LAK on r²SCAN geometries predicts that Sb-doped InGaZnO$_4$ (R3m, 11.1% of Zn sites substituted, 1.4×10²¹ cm⁻³) (gallium and zinc occupying different crystal layers, neutral dopant superlattice, r2SCAN cell parameters of the undoped host, SOC excluded) (remark: the same calculation in HSE06 missed its lab check) has a Fermi energy referenced to the VBM of 3.541 eV, a doping-induced increase in optical bandgap of 1.574 eV, an electron optical mass of 0.516 m₀ and a Drude plasma frequency of 1.91 eV.

LAK on r²SCAN geometries predicts that SnO$_2$ (P42/mnm) with a substitutional fluorine concentration of 1.1×10²¹ cm⁻³ (2.08% of the oxygen positions) (without spin-orbit coupling, periodic arrangement of neutral dopant atoms, undoped bulk r2SCAN cell dimensions) (remark: the same calculation in HSE06 missed its lab check) has a Fermi energy referenced to the VBM of 3.364 eV, a doping-induced increase in optical bandgap of 1.362 eV, an electron optical mass of 0.413 m₀ and a Drude plasma frequency of 1.96 eV.

r2SCAN meta-GGA predicts that bulk InAs (F-43m) in which 3.7% of the indium sites are occupied by tin (impurity density 6.6×10²⁰ cm⁻³) (periodically repeated neutral impurity, at the pure host's r2SCAN+rVV10 lattice constants, SOC not included) (remark: the same calculation in HSE06 missed its lab check; the band is ill-defined at some k-points; the Fermi level is uncertain; the sampled k-points may miss some valleys) has a Fermi energy referenced to the VBM of 1.432 eV and a doping-induced increase in optical bandgap of 1.408 eV.

HSE06 on r²SCAN geometries predicts that cubic In$_2$O$_3$ (space group Ia-3) in which Sn replaces 3.12% of the In atoms (9.5×10²⁰ cm⁻³) (r2SCAN cell dimensions of the dopant-free crystal, periodic neutral dopants on 6-coordinate sites with O ligands, local point group -3, spin-orbit effects excluded) (remark: this method missed its lab check; another form is close in energy, and other methods may prefer it) has a Fermi energy referenced to the VBM of 3.663 eV, a doping-induced increase in optical bandgap of 1.088 eV, an electron optical mass of 0.370 m₀ and a Drude plasma frequency of 1.89 eV.

TASK on r²SCAN geometries gives bulk InP (F-43m) in which 3.12% of the phosphorus sites are occupied by selenium (impurity density 6.1×10²⁰ cm⁻³) (periodically repeated neutral impurity, at the pure host's r2SCAN+rVV10 lattice constants, SOC not included) (remark: the same calculation in HSE06 missed its lab check; the sampled k-points may miss some valleys) a Fermi energy referenced to the VBM of 2.540 eV, a doping-induced increase in optical bandgap of 0.802 eV, an electron optical mass of 0.285 m₀ and a Drude plasma frequency of 1.72 eV.

r2SCAN meta-GGA gives In2O3 (Ia-3) with F on 2.08% of the O sites (9.5×10²⁰ cm⁻³) (periodic array of neutral dopants, at the undoped r2SCAN lattice, no spin-orbit coupling) (remark: the same calculation in HSE06 missed its lab check) a Fermi energy referenced to the VBM of 2.798 eV, a doping-induced increase in optical bandgap of 1.165 eV, an electron optical mass of 0.391 m₀ and a Drude plasma frequency of 1.83 eV.

TASK on r²SCAN geometries predicts that InGaZnO$_4$ (R3m) doped with niobium to 7.7×10²⁰ atoms/cm³ (6.25% of the zinc sites) (gallium and zinc occupying different crystal layers, neutral dopant superlattice, r2SCAN cell parameters of the undoped host, SOC excluded) (remark: the same calculation in HSE06 missed its lab check; dopant states pin the Fermi level, so the carrier count is an estimate) has a Fermi energy referenced to the VBM of 3.732 eV, a doping-induced increase in optical bandgap of 1.064 eV, an electron optical mass of 0.450 m₀ and a Drude plasma frequency of 1.71 eV.

TASK on r²SCAN geometries gives 3C-SiC:As (F-43m, [As] = 1.8×10²¹ cm⁻³, 3.7% of C sites) (without spin-orbit coupling, periodic arrangement of neutral dopant atoms, undoped bulk r2SCAN cell dimensions) (remark: the same calculation in HSE06 missed its lab check) a Fermi energy referenced to the VBM of 2.401 eV, an electron optical mass of 0.355 m₀ and a Drude plasma frequency of 2.64 eV.